DFT results

When Ba2CaB2S6 (C2/m) is calculated with r²SCAN, the atomic volume is 24 Å^3/atom. When ScGaCr2O6 (R3) is calculated with r2SCAN+U, the magnetisation μ_0M is 0.69 T.